DFT results

Q: What does DFT (PBEsol) give for monoclinic Pt10InSn (C2/m)?
A: The compression modulus is 246 GPa.

Task: estimate the DFT (PBEsol) result for monoclinic PbZn3TeS3 (Pm).
Answer: compression modulus 52 GPa

Q: What does DFT-LDA give for trigonal Zn2SeCl2 (P-3m1)?
A: The compression modulus is 39 GPa.

Task: estimate the SevenNet-l3i5+D3(BJ) (machine-learned potential) result for K3RbBeAs2 (R3m).
Answer: compression modulus 17 GPa

Q: What does HSE06 hybrid DFT give for orthorhombic Cs4Au2SbAs (Amm2)?
A: The compression modulus is 15 GPa.

Q: What does PET-OMAD-S+D3(BJ) (machine-learned potential) give for Mg2Hg3Zn3S8 (P3m1)?
A: The compression modulus is 68 GPa.

Task: estimate the PET-MAD-S 1.6 (machine-learned potential) result for tetragonal NbTa2W3 (P4/mmm).
Answer: compression modulus 177 GPa

Q: What does DFT (PBEsol) give for AsNO (I212121)?
A: The compression modulus is 39 GPa.

Q: What does PET-OMat-S (machine-learned potential) give for orthorhombic WNbRuNi (Pmmm)?
A: The compression modulus is 241 GPa.

Q: What does SevenNet-0 (machine-learned potential) give for triclinic Cu2Al2S2TeSe (P1)?
A: The compression modulus is 64 GPa.

Q: What does HSE06 hybrid DFT give for cubic TaCoSi (F-43m)?
A: The compression modulus is 227 GPa.

Task: estimate the MACE-MPA-0+D3(BJ) (machine-learned potential) result for monoclinic Bi3SbTe4Br4 (Cm).
Answer: compression modulus 20 GPa

Q: What does SevenNet-l3i5 (machine-learned potential) give for hexagonal ZrAuIn (P6_3mc)?
A: The compression modulus is 79 GPa.

Q: What does DFT (PBEsol) give for trigonal SrBeAsH (P3m1)?
A: The compression modulus is 64 GPa.

Q: What does DFT (PBEsol) give for HfSc2Mn3Ge3 (Amm2)?
A: The compression modulus is 131 GPa.

Task: estimate the DFT (PBEsol) result for Ca2In3Sn (Cm).
Answer: compression modulus 42 GPa

Q: What does SevenNet-l3i5 (machine-learned potential) give for RbCsZn2As2 (P-3m1)?
A: The compression modulus is 23 GPa.

Q: What does PET-OMAD-S (machine-learned potential) give for Ti4IrRh3Sb4 (P-43m)?
A: The compression modulus is 135 GPa.

Q: What does PET-MAD-S 1.6 (machine-learned potential) give for orthorhombic Cs2SI2Cl2Br2 (Fmmm)?
A: The compression modulus is 15 GPa.

Task: estimate the PET-MAD-S 1.6 (machine-learned potential) result for trigonal Ta5W4 (P-3m1).
Answer: compression modulus 179 GPa

Q: What does PET-OMAD-S (machine-learned potential) give for SrLi2Te2 (I4/mmm)?
A: The compression modulus is 33 GPa.

Q: What does DFT (PBEsol) give for monoclinic Zn2Cd2SeTe3 (C2)?
A: The compression modulus is 48 GPa.

Task: estimate the r2SCAN meta-GGA result for tetragonal Mg3Y2Mn (P4/mmm) (remark: doubtful: it relaxed to a cell whose proportions differ from the given one's by over 8%).
Answer: compression modulus 45 GPa

Task: estimate the PET-MAD-S 1.6 (machine-learned potential) result for tetragonal ZnTaN2 (I4_1/amd).
Answer: compression modulus 276 GPa

Q: What does HSE06 hybrid DFT give for K2Ag4BiAs (Pmm2)?
A: The compression modulus is 21 GPa.

Task: estimate the DFT (PBEsol) result for tetragonal Sc3Rh2Pt (P4/mmm).
Answer: compression modulus 152 GPa

Q: What does PET-MAD-S 1.6 (machine-learned potential) give for FrCdI3 (Pm-3m)?
A: The compression modulus is 21 GPa.

Q: What does Stillinger-Weber (force field) give for trigonal Cd3HgS3Se (P3m1)?
A: The compression modulus is 61 GPa.

Task: estimate the PET-OMat-S+D3(BJ) (machine-learned potential) result for tetragonal CsAgHgSe2 (I-4m2).
Answer: compression modulus 27 GPa

Q: What does DFT (PBEsol) give for tetragonal Zn2GeSiP4 (I-4)?
A: The compression modulus is 88 GPa.

Task: estimate the PET-OMat-S (machine-learned potential) result for monoclinic Na6H4IBr (C2/m).
Answer: compression modulus 17 GPa

Task: estimate the PET-MAD-S 1.6 (machine-learned potential) result for rhombohedral Sc4InAl2N7 (R3m).
Answer: compression modulus 212 GPa